RPBE run on isolated Ru_ad on Cu(110) (biaxial tension, ε = 1.5%) (remark: the same calculation in r2SCAN+rVV10 missed its lab check on metal adatoms; the adatom is metastable, as it's lower once it enters or rearranges the surface) finished: adsorption energy from the free atom (negative if bound) = -3.688 eV
DFT-PBEsol run on single Cu adatom on Ir(111) with both in-plane lattice constants reduced by 1.5% (remark: the same calculation in r2SCAN+rVV10 missed its lab check on metal adatoms) finished: adsorption energy from the free atom (negative if bound) = -3.552 eV
RPBE run on a single Nb adatom on bare TiN(100) (remark: the same calculation in r2SCAN+rVV10 missed its lab check on metal adatoms; the program warned about an electronic state) finished: adsorption energy from the free atom (negative if bound) = -2.831 eV
HSE06+D3(BJ)//r2SCAN+rVV10 run on single Rh atom adsorbed on the pristine β-Si3N4(0001) surface (remark: the same calculation in r2SCAN+rVV10 missed its lab check on metal adatoms; the surface is metastable, as it has a lower form) finished: adsorption energy from the free atom (negative if bound) = -4.616 eV
RPBE run on Al adatom on Mo(100) (remark: the same calculation in r2SCAN+rVV10 missed its lab check on metal adatoms) finished: adsorption energy from the free atom (negative if bound) = -4.273 eV
RPBE run on C adatom on Co(0001) (remark: not checked against measurements) finished: adsorption energy from the free atom (negative if bound) = -6.368 eV
rev-vdW-DF2 run on a single Pt adatom on bare β-Mo2N(001) (remark: the same calculation in r2SCAN+rVV10 missed its lab check on metal adatoms) finished: adsorption energy from the free atom (negative if bound) = -6.109 eV
r2SCAN+rVV10 run on individual Ru ad-atom on Ru(0001) whose topmost layer has one in four atoms replaced by Cr (remark: this method missed its lab check on metal adatoms; functionals disagree on its spin; the added element's arrangement is assumed) finished: adsorption energy from the free atom (negative if bound) = -5.245 eV
RPBE run on single Ru adatom on the Ru/Ta(110) surface alloy with 25% Ru in the top layer (remark: the same calculation in r2SCAN+rVV10 missed its lab check on metal adatoms; the added element's arrangement is assumed) finished: adsorption energy from the free atom (negative if bound) = -5.875 eV
RPBE run on Al adatom on W(110) (remark: the same calculation in r2SCAN+rVV10 missed its lab check on metal adatoms) finished: adsorption energy from the free atom (negative if bound) = -3.656 eV
RPBE run on a single Cu adatom on one layer of pseudomorphic Ru on Rh(111) (remark: the same calculation in r2SCAN+rVV10 missed its lab check on metal adatoms; the added element's arrangement is assumed) finished: adsorption energy from the free atom (negative if bound) = -2.843 eV
DFT-PBEsol run on lone Mo atom adsorbed on Cl-covered Si(100)-2×1 (two Cl per dimer, one on each Si atom) (remark: the same calculation in r2SCAN+rVV10 missed its lab check on metal adatoms; the adatom is metastable, as it's lower once it enters or rearranges the surface; it lies within the top layers, so is no ordinary adatom) finished: adsorption energy from the free atom (negative if bound) = -4.551 eV